Relaxed structures from a DFT study of N on O's site next to Ti on In's site in In2O3 (Ia-3)

They can include metastable forms and reference structures, such as a clean host or a free molecule. Learned potentials proposed many of the starting structures, and made any amorphous part.

A periodic cell (In63NO95Ti), relaxed in DD-r2SCAN (23.2% exact exchange):
160
Lattice="-10.079 0 10.079 -10.079 0 -10.079 0 -10.079 -10.079" pbc="T T T"
O -8.892 -8.977 -16.665
O -11.634 -8.887 -16.219
In -10.08 -7.56 -15.45
In -7.554 -9.737 -15.111
O -13.558 -8.885 -14.017
O -8.97 -8.525 -13.912
O -11.182 -6.581 -13.912
O -6.248 -8.963 -13.534
In -14.771 -10.071 -12.597
In -9.753 -10.07 -12.603
In -4.703 -10.078 -12.596
In -12.583 -7.557 -12.601
In -7.588 -7.547 -12.58
In -10.386 -5.052 -12.59
O -11.228 -8.914 -11.679
O -8.898 -6.161 -11.628
O -13.999 -8.504 -11.276
O -3.929 -8.525 -11.266
O -6.144 -6.606 -11.274
O -11.184 -3.524 -11.268
O -8.669 -8.794 -11.054
O -11.499 -6.33 -11.061
Ti -10.146 -7.616 -10.337
In -12.569 -9.707 -10.087
In -2.521 -9.74 -10.079
In -7.575 -5.393 -10.106
In -12.581 -4.721 -10.073
In -15.122 -7.564 -9.737
In -5.038 -7.558 -9.74
In -10.08 -2.529 -9.739
O -16.684 -8.892 -8.969
O -6.596 -8.89 -8.988
N -11.084 -8.438 -8.997
O -9.034 -6.653 -8.997
O -13.581 -6.216 -8.991
O -3.492 -6.227 -8.97
O -8.526 -3.876 -8.97
O -11.634 -1.192 -8.98
O -1.108 -8.523 -8.887
O -14.009 -3.481 -8.889
O -13.935 -8.966 -8.525
O -3.852 -8.971 -8.521
O -16.315 -6.148 -8.519
O -6.256 -6.147 -8.531
O -11.268 -3.933 -8.522
O -8.892 -1.117 -8.521
In -15.455 -10.075 -7.558
In -10.42 -10.038 -7.602
In -17.642 -7.561 -7.555
In -7.577 -7.572 -7.588
In -2.522 -7.558 -7.555
In -12.556 -7.547 -7.606
In -9.74 -5.051 -7.578
In -14.777 -5.044 -7.559
In -4.708 -5.039 -7.563
In -12.601 -2.52 -7.561
In -7.559 -2.524 -7.559
In -10.419 -0.002 -7.558
O -8.879 -8.971 -6.594
O -11.258 -6.127 -6.589
O -1.19 -6.148 -6.587
O -16.308 -3.936 -6.598
O -6.228 -3.934 -6.596
O -13.928 -1.104 -6.598
O -16.227 -8.523 -6.219
O -6.144 -8.518 -6.24
O -13.996 -6.605 -6.243
O -3.935 -6.589 -6.225
O -8.518 -6.228 -6.19
O -8.974 -3.487 -6.23
O -11.185 -1.557 -6.231
O -11.634 -8.878 -6.142
O -18.605 -6.233 -6.139
O -13.562 -3.849 -6.145
O -3.482 -3.847 -6.146
O -6.597 -1.189 -6.144
In -10.079 -7.56 -5.386
In -15.117 -2.52 -5.382
In -5.037 -2.517 -5.38
In -7.556 -9.734 -5.043
In -12.598 -5.383 -5.044
In -2.519 -5.371 -5.037
In -17.636 -4.698 -5.04
In -7.562 -4.7 -5.047
In -12.602 -0.342 -5.041
In -15.118 -7.553 -4.701
In -5.039 -7.56 -4.702
In -10.081 -2.523 -4.7
O -13.572 -8.891 -3.932
O -8.971 -8.515 -3.851
O -16.68 -6.228 -3.931
O -6.596 -6.226 -3.94
O -11.637 -3.85 -3.932
O -1.547 -3.853 -3.927
O -16.22 -3.481 -3.851
O -8.527 -1.185 -3.93
O -11.183 -6.598 -3.849
O -6.145 -3.48 -3.848
O -14.015 -1.554 -3.849
O -3.934 -1.557 -3.846
O -6.226 -8.969 -3.484
O -13.93 -6.144 -3.485
O -3.838 -6.145 -3.468
O -18.962 -3.926 -3.486
O -8.887 -3.932 -3.481
O -11.273 -1.106 -3.485
In -12.599 -7.56 -2.522
In -7.56 -7.559 -2.52
In -15.46 -5.038 -2.521
In -10.422 -5.039 -2.52
In -5.381 -5.038 -2.518
In -17.632 -2.516 -2.523
In -12.599 -2.516 -2.518
In -7.559 -2.511 -2.518
In -2.52 -2.53 -2.52
O -11.268 -8.974 -1.557
O -8.891 -6.146 -1.555
O -13.928 -3.928 -1.556
O -16.304 -1.101 -1.555
O -3.836 -3.955 -1.547
O -6.247 -1.083 -1.544
O -6.149 -6.596 -1.19
O -11.179 -3.479 -1.19
O -19.056 -1.565 -1.188
O -8.979 -1.522 -1.192
O -8.523 -8.894 -1.106
O -11.64 -6.228 -1.103
O -16.674 -3.85 -1.107
O -6.594 -3.843 -1.106
O -13.549 -1.169 -1.107
O -3.486 -1.198 -1.106
In -10.081 -7.56 -0.34
In -15.112 -2.512 -0.341
In -5.041 -2.518 -0.333
In -7.56 -5.381 0.002
In -12.599 -4.696 0.003
In -17.641 -0.345 0.002
In -7.591 -0.32 0.011
In -10.082 -2.516 0.344
O -8.525 -3.851 1.1
O -11.644 -1.199 1.095
O -8.977 -6.599 1.192
O -14.015 -3.481 1.191
O -16.227 -1.559 1.191
O -6.151 -1.551 1.19
O -11.27 -3.939 1.56
O -8.889 -1.117 1.563
In -9.74 -5.042 2.521
In -12.594 -2.512 2.521
In -7.559 -2.521 2.52
In -5.382 -0.002 2.519
O -13.929 -1.104 3.486
O -8.973 -3.487 3.849
O -11.176 -1.54 3.841
O -6.595 -1.191 3.936
In -12.592 -0.333 5.035
In -10.079 -2.513 5.373
O -8.52 -1.184 6.147
O -11.27 -1.109 6.601
In -9.737 0.001 7.557

A periodic cell (In63NO95Ti, charge +3, net moment 1 μB), relaxed in r2SCAN:
160
Lattice="-10.1569 0 10.1569 -10.1569 0 -10.1569 0 -10.1569 -10.1569" pbc="T T T"
O -8.949 -9.052 -16.807
O -11.724 -8.95 -16.351
In -10.158 -7.617 -15.59
In -7.613 -9.826 -15.253
O -13.663 -8.962 -14.115
O -9.052 -8.576 -14.004
O -11.263 -6.662 -13.999
O -6.277 -9.052 -13.672
In -12.727 -7.623 -12.717
In -7.576 -7.618 -12.732
In -10.503 -5.057 -12.724
O -11.322 -9.019 -11.564
O -8.981 -6.209 -11.61
O -14.115 -8.597 -11.371
O -3.973 -8.592 -11.367
O -6.201 -6.641 -11.375
O -11.278 -3.574 -11.348
O -8.694 -8.828 -11.241
O -11.602 -6.394 -11.227
Ti -10.13 -7.592 -10.806
In -12.785 -9.881 -10.217
In -2.542 -9.818 -10.158
In -7.527 -5.361 -10.218
In -12.689 -4.746 -10.148
In -15.227 -7.601 -9.831
In -5.091 -7.635 -9.828
In -10.168 -2.561 -9.817
O -16.743 -8.975 -9.043
O -6.699 -8.942 -9.048
O -1.128 -8.588 -8.951
O -13.617 -6.297 -9.046
O -3.571 -6.263 -9.042
O -8.64 -4.064 -9.015
O -14.117 -3.518 -8.964
O -11.722 -1.204 -9.048
O -10.603 -8.093 -8.931
N -9.614 -7.166 -8.943
O -13.915 -9.024 -8.607
O -3.906 -9.036 -8.6
O -16.409 -6.199 -8.6
O -6.399 -6.213 -8.607
O -11.368 -3.958 -8.575
O -8.959 -1.183 -8.586
In -17.761 -7.616 -7.62
In -2.554 -7.619 -7.62
In -14.9 -5.053 -7.625
In -4.755 -5.079 -7.622
In -7.61 -2.561 -7.616
In -12.709 -2.522 -7.618
In -10.496 -0.009 -7.62
In -7.584 -7.656 -7.542
In -12.777 -7.576 -7.522
In -9.888 -5.01 -7.507
O -16.436 -3.964 -6.653
O -6.289 -3.984 -6.658
O -14.037 -1.109 -6.652
O -8.942 -9.052 -6.603
O -11.388 -6.203 -6.618
O -1.209 -6.182 -6.646
O -11.71 -8.975 -6.301
O -16.332 -8.598 -6.286
O -6.175 -8.606 -6.266
O -14.164 -6.612 -6.258
O -3.982 -6.642 -6.283
O -8.611 -6.265 -6.254
O -9.038 -3.49 -6.255
O -11.271 -1.568 -6.268
O -18.747 -6.283 -6.193
O -13.664 -3.874 -6.195
O -3.523 -3.873 -6.201
O -6.641 -1.211 -6.202
In -10.161 -7.621 -5.396
In -15.236 -2.536 -5.43
In -5.081 -2.542 -5.423
In -2.551 -5.416 -5.092
In -17.774 -4.737 -5.094
In -7.618 -4.732 -5.065
In -12.698 -0.338 -5.093
In -7.599 -9.836 -5.042
In -12.718 -5.395 -5.042
In -15.238 -7.628 -4.729
In -5.081 -7.609 -4.73
In -10.16 -2.519 -4.718
O -13.646 -8.952 -3.986
O -16.807 -6.272 -3.964
O -6.663 -6.282 -3.975
O -11.713 -3.87 -3.957
O -1.576 -3.89 -3.963
O -8.589 -1.187 -3.959
O -9.047 -8.596 -3.87
O -11.275 -6.64 -3.877
O -16.356 -3.505 -3.894
O -6.194 -3.508 -3.883
O -14.117 -1.573 -3.892
O -3.966 -1.571 -3.886
O -6.278 -9.031 -3.507
O -14.038 -6.206 -3.506
O -3.876 -6.19 -3.506
O -19.1 -3.995 -3.49
O -8.959 -3.947 -3.499
O -11.375 -1.079 -3.485
In -15.556 -5.057 -2.579
In -12.702 -2.556 -2.558
In -17.77 -2.522 -2.558
In -14.916 -0.02 -2.577
In -9.822 -0.012 -2.558
In -12.689 -7.616 -2.528
In -7.627 -7.62 -2.528
In -10.492 -5.072 -2.521
In -5.431 -5.073 -2.542
In -7.607 -2.527 -2.539
In -2.552 -2.549 -2.539
In -4.724 -0.007 -2.544
O -11.358 -9.037 -1.561
O -8.959 -6.198 -1.562
O -14.035 -3.968 -1.573
O -3.865 -3.995 -1.561
O -16.437 -1.111 -1.572
O -6.29 -1.084 -1.564
O -6.188 -6.644 -1.207
O -11.27 -3.479 -1.191
O -19.203 -1.601 -1.19
O -9.037 -1.498 -1.189
O -8.588 -8.972 -1.098
O -11.727 -6.264 -1.101
O -16.788 -3.851 -1.147
O -6.647 -3.867 -1.117
O -13.686 -1.23 -1.143
O -3.51 -1.211 -1.118
In -15.237 -2.541 -0.351
In -10.158 -7.618 -0.329
In -5.078 -2.539 -0.342
In -7.618 -5.417 -0.002
In -12.7 -4.727 0.003
In -17.774 -0.354 0.004
In -7.62 -0.332 0.004
In -10.146 -2.52 0.337
O -8.594 -3.876 1.109
O -11.671 -1.019 1.149
O -9.03 -6.648 1.207
O -14.12 -3.494 1.195
O -16.358 -1.59 1.195
O -6.194 -1.559 1.193
O -11.358 -3.898 1.569
O -8.941 -1.124 1.577
In -9.819 -5.069 2.537
In -7.602 -2.556 2.535
In -12.712 -2.527 2.54
In -15.567 -0.007 2.533
In -5.421 -0.015 2.536
In -10.416 -0.105 2.665
O -14.031 -1.1 3.495
O -9.044 -3.505 3.886
O -11.289 -1.602 3.91
O -6.651 -1.2 3.962
In -12.702 -0.35 5.084
In -10.154 -2.56 5.443
O -8.602 -1.207 6.201
O -11.359 -1.127 6.655
In -9.825 -0.007 7.638

A periodic cell (In63NO95Ti, charge +2), relaxed in r2SCAN:
160
Lattice="-10.1569 0 10.1569 -10.1569 0 -10.1569 0 -10.1569 -10.1569" pbc="T T T"
O -8.95 -9.049 -16.804
O -11.723 -8.948 -16.349
In -10.156 -7.616 -15.584
In -7.616 -9.827 -15.244
O -13.657 -8.956 -14.111
O -9.05 -8.576 -14.005
O -11.262 -6.659 -14.003
O -6.279 -9.048 -13.666
In -9.831 -10.152 -12.693
In -12.709 -7.619 -12.695
In -7.589 -7.622 -12.711
In -10.498 -5.07 -12.704
O -8.978 -6.217 -11.576
O -11.32 -9.004 -11.526
O -14.124 -8.596 -11.371
O -3.97 -8.592 -11.362
O -6.19 -6.64 -11.377
O -11.274 -3.557 -11.354
O -8.694 -8.844 -11.231
O -11.604 -6.377 -11.223
Ti -10.113 -7.577 -10.669
In -12.779 -9.871 -10.211
In -2.542 -9.818 -10.155
In -7.524 -5.362 -10.211
In -12.68 -4.746 -10.153
In -15.224 -7.602 -9.824
In -5.089 -7.633 -9.822
In -10.165 -2.561 -9.812
O -6.666 -8.964 -9.068
O -13.63 -6.287 -9.053
O -16.745 -8.974 -9.039
O -3.564 -6.262 -9.039
O -8.619 -4.023 -9.037
O -14.118 -3.518 -8.962
O -11.722 -1.2 -9.045
O -1.123 -8.585 -8.95
N -9.589 -7.075 -8.892
O -10.679 -8.116 -8.848
O -13.916 -9.022 -8.603
O -3.894 -9.034 -8.594
O -16.415 -6.2 -8.595
O -6.391 -6.215 -8.61
O -11.369 -3.953 -8.58
O -8.96 -1.169 -8.583
In -7.677 -7.681 -7.63
In -17.762 -7.618 -7.618
In -12.712 -7.562 -7.569
In -2.549 -7.616 -7.619
In -14.895 -5.062 -7.621
In -9.883 -5.109 -7.599
In -4.762 -5.085 -7.621
In -7.628 -2.571 -7.612
In -12.704 -2.528 -7.617
In -10.498 -0.005 -7.618
O -16.437 -3.967 -6.653
O -6.29 -3.984 -6.658
O -14.036 -1.106 -6.654
O -8.956 -9.08 -6.577
O -11.396 -6.186 -6.579
O -1.206 -6.181 -6.645
O -11.721 -8.967 -6.275
O -16.338 -8.602 -6.282
O -6.207 -8.587 -6.294
O -14.15 -6.628 -6.274
O -3.977 -6.643 -6.281
O -9.06 -3.529 -6.284
O -11.273 -1.563 -6.266
O -18.746 -6.283 -6.193
O -8.608 -6.292 -6.234
O -13.668 -3.873 -6.191
O -3.523 -3.878 -6.199
O -6.648 -1.212 -6.202
In -10.161 -7.619 -5.388
In -15.236 -2.534 -5.433
In -5.087 -2.545 -5.424
In -7.603 -9.827 -5.053
In -2.55 -5.418 -5.083
In -7.635 -4.75 -5.085
In -17.774 -4.737 -5.09
In -12.698 -0.335 -5.088
In -12.717 -5.4 -5.045
In -15.235 -7.627 -4.737
In -5.091 -7.613 -4.746
In -10.155 -2.533 -4.735
O -13.652 -8.956 -3.977
O -16.813 -6.277 -3.959
O -6.66 -6.28 -3.969
O -11.719 -3.868 -3.954
O -1.569 -3.891 -3.961
O -8.6 -1.187 -3.958
O -9.047 -8.594 -3.856
O -11.274 -6.644 -3.857
O -16.354 -3.505 -3.895
O -6.203 -3.513 -3.89
O -14.119 -1.571 -3.892
O -3.965 -1.573 -3.889
O -6.276 -9.032 -3.515
O -14.04 -6.206 -3.509
O -3.875 -6.197 -3.503
O -19.102 -3.999 -3.484
O -8.962 -3.954 -3.505
O -11.372 -1.075 -3.482
In -15.557 -5.061 -2.577
In -17.771 -2.523 -2.557
In -12.698 -2.55 -2.555
In -14.912 -0.013 -2.576
In -12.691 -7.618 -2.525
In -7.624 -7.619 -2.528
In -10.495 -5.072 -2.521
In -5.43 -5.075 -2.547
In -7.613 -2.531 -2.547
In -2.55 -2.549 -2.542
In -4.726 -0.007 -2.544
O -11.356 -9.04 -1.557
O -8.959 -6.196 -1.559
O -14.033 -3.967 -1.573
O -3.867 -3.991 -1.564
O -16.436 -1.108 -1.572
O -6.289 -1.094 -1.57
O -6.189 -6.645 -1.202
O -16.782 -3.852 -1.151
O -11.27 -3.481 -1.187
O -19.2 -1.595 -1.188
O -9.039 -1.512 -1.194
O -8.583 -8.969 -1.093
O -11.729 -6.265 -1.094
O -6.649 -3.87 -1.12
O -13.685 -1.226 -1.141
O -3.511 -1.21 -1.118
In -10.156 -7.617 -0.33
In -15.236 -2.538 -0.349
In -5.08 -2.543 -0.341
In -7.616 -5.417 0
In -12.701 -4.725 0.006
In -17.773 -0.355 0.008
In -7.623 -0.334 -0.004
In -10.147 -2.518 0.342
O -8.594 -3.877 1.112
O -11.686 -1.041 1.142
O -9.031 -6.648 1.208
O -14.119 -3.494 1.197
O -16.36 -1.591 1.198
O -6.195 -1.566 1.194
O -11.356 -3.904 1.572
O -8.945 -1.121 1.574
In -9.817 -5.07 2.539
In -12.706 -2.526 2.546
In -7.606 -2.549 2.537
In -15.565 -0.007 2.535
In -5.425 -0.003 2.538
In -10.435 -0.05 2.618
O -14.036 -1.105 3.498
O -9.043 -3.507 3.889
O -11.281 -1.586 3.896
O -6.648 -1.201 3.964
In -12.698 -0.344 5.078
In -10.158 -2.553 5.436
O -8.598 -1.208 6.201
O -11.358 -1.124 6.653
In -9.821 -0.007 7.637

A periodic cell (In63NO95Ti), relaxed in r2SCAN:
160
Lattice="-10.1569 0 10.1569 -10.1569 0 -10.1569 0 -10.1569 -10.1569" pbc="T T T"
O -8.962 -9.045 -16.795
O -11.725 -8.958 -16.347
In -10.158 -7.618 -15.571
In -7.613 -9.812 -15.227
O -13.662 -8.956 -14.125
O -9.038 -8.59 -14.021
O -11.269 -6.634 -14.021
O -6.295 -9.03 -13.637
In -4.739 -10.156 -12.694
In -14.884 -10.149 -12.695
In -9.83 -10.147 -12.701
In -12.679 -7.617 -12.698
In -7.647 -7.604 -12.678
In -10.465 -5.091 -12.687
O -11.316 -8.986 -11.769
O -8.969 -6.21 -11.716
O -14.107 -8.568 -11.363
O -3.958 -8.59 -11.351
O -6.193 -6.658 -11.36
O -11.272 -3.553 -11.354
O -8.74 -8.859 -11.138
O -11.583 -6.382 -11.146
Ti -10.219 -7.669 -10.418
In -12.665 -9.781 -10.167
In -2.54 -9.815 -10.158
In -7.633 -5.435 -10.185
In -12.677 -4.759 -10.151
In -15.24 -7.623 -9.812
In -5.077 -7.616 -9.815
In -10.158 -2.55 -9.814
O -6.649 -8.959 -9.056
N -11.172 -8.501 -9.065
O -9.102 -6.708 -9.068
O -13.685 -6.263 -9.06
O -16.814 -8.963 -9.036
O -1.118 -8.588 -8.957
O -3.517 -6.274 -9.037
O -8.59 -3.909 -9.037
O -14.115 -3.508 -8.959
O -11.725 -1.201 -9.048
O -14.044 -9.035 -8.591
O -3.883 -9.039 -8.586
O -16.439 -6.198 -8.584
O -6.302 -6.196 -8.596
O -11.354 -3.962 -8.587
O -8.962 -1.128 -8.586
In -10.503 -10.114 -7.661
In -12.652 -7.608 -7.665
In -15.575 -10.154 -7.617
In -17.778 -7.62 -7.613
In -7.634 -7.63 -7.645
In -2.542 -7.617 -7.613
In -14.89 -5.083 -7.618
In -9.814 -5.089 -7.635
In -4.743 -5.078 -7.622
In -12.699 -2.54 -7.62
In -7.617 -2.544 -7.617
In -10.501 -0.002 -7.617
O -16.432 -3.965 -6.651
O -14.037 -1.115 -6.651
O -8.949 -9.038 -6.647
O -11.343 -6.177 -6.642
O -1.198 -6.197 -6.639
O -6.275 -3.963 -6.648
O -16.354 -8.587 -6.266
O -6.193 -8.583 -6.287
O -14.102 -6.658 -6.291
O -3.964 -6.641 -6.271
O -9.042 -3.512 -6.277
O -11.273 -1.571 -6.279
O -11.726 -8.948 -6.189
O -18.748 -6.28 -6.188
O -8.582 -6.274 -6.238
O -13.665 -3.881 -6.194
O -3.507 -3.878 -6.195
O -6.649 -1.197 -6.193
In -10.157 -7.618 -5.428
In -15.234 -2.539 -5.425
In -5.076 -2.536 -5.422
In -7.615 -9.809 -5.082
In -12.695 -5.426 -5.084
In -2.539 -5.414 -5.075
In -17.772 -4.733 -5.08
In -7.62 -4.735 -5.085
In -12.7 -0.345 -5.081
In -15.236 -7.611 -4.737
In -5.077 -7.619 -4.737
In -10.159 -2.542 -4.736
O -13.677 -8.962 -3.96
O -16.81 -6.274 -3.96
O -6.648 -6.273 -3.969
O -11.729 -3.882 -3.961
O -1.56 -3.885 -3.955
O -8.592 -1.192 -3.958
O -9.039 -8.58 -3.882
O -11.271 -6.65 -3.88
O -16.347 -3.507 -3.883
O -6.194 -3.505 -3.879
O -14.122 -1.568 -3.881
O -3.962 -1.571 -3.877
O -6.273 -9.037 -3.51
O -14.039 -6.193 -3.511
O -3.869 -6.194 -3.493
O -19.109 -3.955 -3.513
O -8.957 -3.961 -3.506
O -11.359 -1.117 -3.512
In -12.697 -7.619 -2.542
In -7.619 -7.617 -2.54
In -15.58 -5.077 -2.541
In -10.503 -5.078 -2.539
In -5.423 -5.078 -2.537
In -2.539 -2.55 -2.54
In -17.768 -2.535 -2.542
In -12.697 -2.536 -2.538
In -7.618 -2.53 -2.537
O -11.354 -9.041 -1.571
O -8.961 -6.195 -1.569
O -14.037 -3.957 -1.569
O -3.867 -3.985 -1.56
O -16.429 -1.111 -1.568
O -6.294 -1.092 -1.557
O -6.199 -6.648 -1.198
O -11.267 -3.504 -1.198
O -19.203 -1.58 -1.196
O -9.047 -1.533 -1.2
O -8.588 -8.964 -1.116
O -11.732 -6.275 -1.114
O -16.803 -3.881 -1.117
O -6.646 -3.874 -1.116
O -13.654 -1.177 -1.117
O -3.512 -1.206 -1.117
In -10.159 -7.618 -0.344
In -15.229 -2.531 -0.344
In -5.08 -2.537 -0.336
In -7.619 -5.423 0.002
In -12.696 -4.731 0.003
In -17.777 -0.349 0.002
In -7.651 -0.322 0.011
In -10.16 -2.534 0.347
O -8.59 -3.882 1.11
O -11.736 -1.205 1.105
O -9.045 -6.651 1.2
O -14.121 -3.507 1.199
O -16.354 -1.573 1.199
O -6.2 -1.564 1.197
O -11.356 -3.967 1.573
O -8.96 -1.126 1.576
In -9.815 -5.08 2.54
In -12.691 -2.531 2.541
In -7.618 -2.54 2.538
In -5.424 -0.002 2.538
O -14.038 -1.114 3.512
O -9.041 -3.512 3.879
O -11.263 -1.552 3.872
O -6.647 -1.198 3.964
In -12.689 -0.337 5.075
In -10.157 -2.532 5.415
O -8.585 -1.191 6.196
O -11.356 -1.121 6.654
In -9.812 0.001 7.615
